Computed values

Task: estimate the DFT-HSE06 result for a (001)-oriented Mg8PdAu2 surface (Immm, #71) (18.7 Å thin film).
Answer: DOS near EF (about ±0.2 eV) 0.345 states/eV per atom

Task: estimate the DFT-r2SCAN result for a (110)-oriented RuRh2Pt surface (P4mm, #99) (7.6 Å thin film).
Answer: DOS near EF (about ±0.2 eV) 1.467 states/eV per atom

Q: What does rVV10 give for FeNiSe4 (C2/m, #12)?
A: The DOS near EF (about ±0.2 eV) is 0.694 states/eV per atom, the spin polarization around the Fermi energy is -44.93 % and the largest on-site spin moment is 1.486 μ_B.

Q: What does DFT-r2SCAN give for the (110) surface of Ir2PtNiAl4 (P4mm) (6.2 Å film)?
A: The DOS near EF (about ±0.2 eV) is 0.494 states/eV per atom.

Q: What does DFT-PBEsol give for the (100) surface of Sc2ZrIn (I4/mmm) (6.6 Å film)?
A: The DOS near EF (about ±0.2 eV) is 1.806 states/eV per atom.

Task: estimate the DFT-PBEsol result for Ti4RuAg (P4/mmm).
Answer: DOS near EF (about ±0.2 eV) 0.593 states/eV per atom, isotropic shear modulus μ (Hill approximation) 74.22 GPa, Young's modulus E in the Hill approximation 190.5 GPa, elastic constant C11 281.2 GPa, elastic constant C12 77.24 GPa and elastic constant C13 107.4 GPa

Task: estimate the DFT-PBEsol result for a (001)-oriented FeAl surface (Imma, #74) (12.2 Å thin film).
Answer: DOS near EF (about ±0.2 eV) 0.899 states/eV per atom, spin polarization around the Fermi energy -40.41 % and largest on-site spin moment 2.127 μ_B

Task: estimate the DFT-PBEsol result for a (100)-oriented AgIn4 surface (I4/m, #87) (6.9 Å thin film) (remark: doubtful).
Answer: DOS near EF (about ±0.2 eV) 0.483 states/eV per atom

Q: What does BEEF-vdW give for a (10-10)-oriented WNi2 surface (P6/mmm, #191) (3.5 Å thin film)?
A: The DOS near EF (about ±0.2 eV) is 1.311 states/eV per atom, the spin polarization around the Fermi energy is -35.47 % and the largest on-site spin moment is 0.625 μ_B.

Task: estimate the DFT-PBEsol result for a (0001)-oriented VSn2 surface (P6422, #181) (4.9 Å thin film).
Answer: DOS near EF (about ±0.2 eV) 1.113 states/eV per atom, spin polarization around the Fermi energy 39.48 % and largest on-site spin moment 2.456 μ_B

Task: estimate the r2SCAN+SOC result for a (100)-oriented BaCa2Au2 surface (I4/mmm, #139) (4.8 Å thin film) (remark: doubtful).
Answer: DOS near EF (about ±0.2 eV) 0.835 states/eV per atom

Task: estimate the MS0 result for a (001)-oriented BaPt4Si4 surface (I4/m, #87) (9.2 Å thin film).
Answer: DOS near EF (about ±0.2 eV) 0.369 states/eV per atom

Q: What does DFT-HSE06 give for a (11-20) film of La2SbSe (about 9 Å thick ({110} on the underlying cubic axes))?
A: The DOS near EF (about ±0.2 eV) is 0.389 states/eV per atom.

Q: What does DFT-HSE06 give for a (10-10)-oriented RhCu5 surface (R32, #155) (7.6 Å thin film)?
A: The DOS near EF (about ±0.2 eV) is 0.273 states/eV per atom.

Task: estimate the rev-vdW-DF2 result for the (110) surface of ZrRuRhGa (F-43m) (6.6 Å film).
Answer: DOS near EF (about ±0.2 eV) 0.652 states/eV per atom

Task: estimate the HSE12s result for a (11-20) film of Ag3Al (approximately 9 Å thick).
Answer: DOS near EF (about ±0.2 eV) 0.272 states/eV per atom